Calculated properties

Task: estimate the r2SCAN+rVV10 shifted to the HSE06 gap result for AcPaS4 [P4/mmm].
Answer: computed absorption onset energy minus bandgap 0.79 eV, direct absorption onset at α = 10 μm⁻¹ 2.31 eV, absorption coefficient at 589 nm from direct transitions 0.95 per μm and limiting efficiency of a 0.5-micrometre-thick solar cell based on the direct absorption spectrum 14.8 %

Task: estimate the DFT-r2SCAN result for Ta3PdAg [I4mm].
Answer: elastic modulus c11 259 GPa, elastic modulus c12 178 GPa, elastic modulus c13 150 GPa, elastic modulus c33 252 GPa, elastic modulus c44 95.0 GPa and elastic modulus c66 106 GPa

Task: estimate the DFT-r2SCAN result for orthorhombic MoNiSi [Pnma, orthorhombic].
Answer: CIE 1976 lightness 78, colour parameter a* -1, colour coordinate b* 4 and chroma (C*_ab) 4

Task: estimate the r2SCAN+rVV10 result for triclinic C₆H₉ClN₂ [P1̄, triclinic].
Answer: computed direct gap E_g^dir 4.13 eV

Q: What does DFT-r2SCAN give for La2RuPdN [P4/mmm]?
A: The Bader partial charge averaged over La sites is 1.53 e, the Bader partial charge averaged over Ru sites is -0.30 e, the Bader partial charge averaged over Pd sites is -1.28 e and the Bader partial charge averaged over N sites is -1.48 e.

Task: estimate the DFT-HSE06 result for triclinic Cs₂F₆RbY [P1̄, triclinic].
Answer: computed direct gap E_g^dir 8.61 eV and computed energy gap including spin-orbit interaction 8.44 eV

Task: estimate the DFT-r2SCAN result for tetragonal Rh₂Ti₃V [P4/mmm, tetragonal] (remark: metallic, and in good metals electrons carry most of the heat).
Answer: B/G 2.77, compressional wave velocity 5.89 km/s, transverse elastic wave velocity v_t 2.91 km/s, Debye-averaged speed of sound 3.27 km/s, Debye temperature θ_D 396 K and κ_L,min 1.1 W m⁻¹ K⁻¹

Q: What does r2SCAN shifted to the HSE06 gap+SOC give for trigonal Pa₂PbSe₆ [P3̄1m, trigonal]?
A: The index of refraction at 589 nm for light polarized perpendicular to the c-axis is 3.76 and the refractive index along the c axis at 589 nm is 3.34.

Q: What does DFT-r2SCAN give for orthorhombic B₂Hf₂Zn [Cmmm, orthorhombic]?
A: The plasma energy ħω_p is 3.98 eV, the r.m.s. Fermi speed is 6.53 ×10⁵ m/s, the ρλ is 20.9 ×10⁻¹⁶ Ω m², the ħω_p,min is 3.68 eV, the largest principal plasma frequency is 4.22 eV and the best-axis ρλ is 19.0 ×10⁻¹⁶ Ω m².

Task: estimate the DFT-r2SCAN result for tetragonal Bi₂InPd₇ [I4/mmm, tetragonal].
Answer: Bader partial charge averaged over Pd sites -0.28 e, Bader partial charge averaged over In sites 0.85 e and Bader partial charge averaged over Bi sites 0.54 e

Q: What does DFT-r2SCAN give for orthorhombic BTaV [Pnma, orthorhombic] (remark: metallic, and in good metals electrons carry most of the heat)?
A: The B/G is 1.53, the compressional wave velocity is 6.60 km/s, the transverse elastic wave velocity v_t is 3.90 km/s, the Debye-averaged speed of sound is 4.33 km/s, the Debye temperature θ_D is 563 K and the κ_L,min is 1.5 W m⁻¹ K⁻¹.

Q: What does DFT-r2SCAN give for tetragonal Co₂Hf₂Ir [P4/mbm, tetragonal]?
A: The product of resistivity and electron mean free path along the least favourable axis is 17.5 ×10⁻¹⁶ Ω m².

Q: What does r2SCAN+rVV10 give for Cs8Bi2Te [Immm]?
A: The formation energy from the elements is -0.7 eV atom⁻¹.

Q: What does DFT-r2SCAN give for tetragonal O₅Sc₂Sr₃Te [P4/mmm, tetragonal]?
A: The bulk modulus B_0 is 89 GPa.

Task: estimate the DFT-r2SCAN result for orthorhombic Ni₅Rh₆V [Immm, orthorhombic].
Answer: average volume per atom 13 Å³/atom

Task: estimate the r2SCAN+rVV10 result for monoclinic Ba₃Bi₆PbSe₁₃ [P2₁/m, monoclinic].
Answer: electron occupation of the 5p subshell per barium atom 6.0, centre of gravity of the occupied Ba 5p states with respect to the top of the valence band -12.63 eV, electron occupation of the 6s subshell per lead atom 2.0, centre of gravity of the occupied Pb 6s states with respect to the top of the valence band -6.92 eV, electron occupation of the 6p subshell per lead atom 1.6 and electron occupation of the 6s subshell per bismuth atom 2.0

Task: estimate the DFT-r2SCAN result for cubic Co₂₄Pt₅ [I4̄3m, cubic].
Answer: Fermi-level DOS projected onto Co 3d orbitals (per eV per Co atom) 0.85 and Fermi-level DOS projected onto Pt 5d orbitals (per eV per Pt atom) 0.46

Q: What does DFT-r2SCAN give for orthorhombic Ag₃F₈Pt [C222, orthorhombic]?
A: The electron occupation of the 4d subshell per silver atom is 9.7, the barycentre of the filled part of the Ag 4d band referenced to the Fermi energy is -1.91 eV, the electron occupation of the 5d subshell per platinum atom is 7.4, the barycentre of the filled part of the Pt 5d band referenced to the Fermi energy is -4.48 eV, the electron occupation of the 2p subshell per fluorine atom is 5.6 and the barycentre of the filled part of the F 2p band referenced to the Fermi energy is -4.60 eV.

Task: estimate the r2SCAN+rVV10 result for rhombohedral AlSeSn [R3̄m, rhombohedral].
Answer: D(E_F) 0.21 per eV per atom

Task: estimate the DFT-HSE06 result for monoclinic Na₂O₆PV [P2₁/c, monoclinic].
Answer: computed direct gap E_g^dir 5.04 eV and computed energy gap including spin-orbit interaction 5.04 eV

Task: estimate the r2SCAN+rVV10 result for orthorhombic Ba₅Bi₂Rh [Pbam, orthorhombic].
Answer: rigidity modulus 15.7 GPa, modulus of elasticity 39.8 GPa, transverse contraction ratio 0.27, mass per unit volume 6.33 g/cm^3, bulk modulus −V(∂P/∂V) 27.7 GPa and elastic anisotropy (universal index) 0.45

Task: estimate the DFT-r2SCAN result for rhombohedral Ni₈Y₃Zn [R3m, rhombohedral].
Answer: NN Ni–Ni separation 2.43 Å, first-neighbor distance r(Ni–Zn) 2.74 Å and first-neighbor distance r(Y–Ni) 2.76 Å

Q: What does DFT-r2SCAN give for Li4Sr2PbSn [Pmm2]?
A: The Bader partial charge averaged over Li sites is 0.84 e, the Bader partial charge averaged over Sr sites is 1.31 e, the Bader partial charge averaged over Pb sites is -2.97 e and the Bader partial charge averaged over Sn sites is -3.03 e.

Q: What does r2SCAN+U+rVV10 give for monoclinic Br₆CrLiTl₂ [P2₁/c, monoclinic]?
A: The formation energy from the elements is -1.1 eV atom⁻¹.

Task: estimate the DFT-r2SCAN result for PdPtCuZn [F-43m].
Answer: σ_abs/V for a small spherical nanoparticle in water at λ = 400–700 nm 19 μm²/μm³ and σ_abs/V for a small spherical nanoparticle in water at λ = 700–1350 nm 5.1 μm²/μm³

Q: What does r2SCAN+rVV10 give for tetragonal AgAs₅Ba₈ [I4̄, tetragonal]?
A: The first-neighbor distance r(Ba–As) is 3.23 Å and the first-neighbor distance r(Ba–Ag) is 3.47 Å.

Task: estimate the r2SCAN+rVV10 result for tetragonal Br₅FTl₂Zr [I4mm, tetragonal].
Answer: electron occupation of the 4p subshell per bromine atom 5.3, centre of gravity of the occupied Br 4p states with respect to the top of the valence band -1.69 eV, electron occupation of the 2p subshell per fluorine atom 5.5 and centre of gravity of the occupied F 2p states with respect to the top of the valence band -4.31 eV

Task: estimate the DFT-r2SCAN result for tetragonal Fe₄Ga [I4/m, tetragonal].
Answer: Fermi-level DOS projected onto Fe 3d orbitals (per eV per Fe atom) 0.61, Fermi-level DOS projected onto Ga 4s orbitals (per eV per Ga atom) 0.058 and Fermi-level DOS projected onto Ga 4p orbitals (per eV per Ga atom) 0.26

Task: estimate the DFT-HSE06 result for C32H28Br2CuN4 [P-1].
Answer: computed band gap E_g 2.8 eV

Q: What does r2SCAN+rVV10 give for TlZn2NpBr8 [R-3]?
A: The spacing between the uppermost valence band and the next one of like spin is 0.08 eV and the energy distance to the opposite-spin VBM is 0.95 eV.

Task: estimate the DFT-r2SCAN result for tetragonal Au₅HfMg₄ [P4/mmm, tetragonal].
Answer: imaginary part of the interband dielectric function at 0.5 eV 114, imaginary part of the interband dielectric function at 0.75 eV 55, imaginary part of the interband dielectric function at 1 eV 33, imaginary part of the interband dielectric function at 1.25 eV 25, imaginary part of the interband dielectric function at 1.5 eV 24 and imaginary part of the interband dielectric function at 2 eV 15

Task: estimate the DFT-r2SCAN result for orthorhombic CoGa₄RhY₂ [Amm2, orthorhombic] (remark: metallic, and in good metals electrons carry most of the heat).
Answer: B/G 3.52, compressional wave velocity 4.33 km/s, transverse elastic wave velocity v_t 1.96 km/s, Debye-averaged speed of sound 2.21 km/s, Debye temperature θ_D 253 K and κ_L,min 0.68 W m⁻¹ K⁻¹